First-principles data

C10H10BiBr5N2 in P-1, no. 2 by r2SCAN+rVV10 shifted to the HSE06 gap -> long-wavelength limit of the optical refractive index n_∞ 1.99, high-frequency relative permittivity 3.94, n(589 nm) 2.09, long-wavelength birefringence 0.255, 589 nm birefringence 0.288, photon energy hν at the 1 per micron onset of direct absorption 2.61 eV
Gd3Cu3Sb4 in I-43d by r2SCAN shifted to the HSE06 gap -> long-wavelength limit of the optical refractive index n_∞ 4.65, high-frequency relative permittivity 21.7, n(589 nm) 4.77, photon energy hν at the 1 per micron onset of direct absorption 0.74 eV, calculated onset–gap separation (E_onset − E_gap) 0.29 eV, photon energy hν at the 10 per micron onset of direct absorption 1.30 eV
Ag5KCl6 in C2/m, no. 12 by r2SCAN shifted to the HSE06 gap -> long-wavelength limit of the optical refractive index n_∞ 1.96, high-frequency relative permittivity 3.83, n(589 nm) 2.01, long-wavelength birefringence 0.004, 589 nm birefringence 0.005, Abbe no. 27
RbKCo2Br8 in P1 by r2SCAN+U+rVV10 shifted to the HSE06 gap -> long-wavelength limit of the optical refractive index n_∞ 1.96, high-frequency relative permittivity 3.84, n(589 nm) 2.38, long-wavelength birefringence 0.027, 589 nm birefringence 0.125, photon energy hν at the 1 per micron onset of direct absorption 2.16 eV
C7H6AgNO2 in Pna2_1, no. 33 by r2SCAN+rVV10 shifted to the HSE06 gap -> long-wavelength limit of the optical refractive index n_∞ 1.85, high-frequency relative permittivity 3.43, n(589 nm) 1.91, long-wavelength birefringence 0.148, 589 nm birefringence 0.169, Abbe no. 21
LiSr2AtO6 in C2/m by r2SCAN shifted to the HSE06 gap -> long-wavelength limit of the optical refractive index n_∞ 1.97, high-frequency relative permittivity 3.87, n(589 nm) 2.03, long-wavelength birefringence 0.018, 589 nm birefringence 0.022, Abbe no. 17
AlFeMgO4 in P4_122, no. 91 by r2SCAN+U shifted to the HSE06 gap -> long-wavelength limit of the optical refractive index n_∞ 1.89, high-frequency relative permittivity 3.57, n(589 nm) 1.94, long-wavelength birefringence 0.013, 589 nm birefringence 0.015, Abbe no. 25
RbCsI2 in P4/mmm, no. 123 by r2SCAN+rVV10 shifted to the HSE06 gap -> long-wavelength limit of the optical refractive index n_∞ 1.83, high-frequency relative permittivity 3.36, n(589 nm) 1.88, long-wavelength birefringence 0.003, 589 nm birefringence 0.003, Abbe no. 26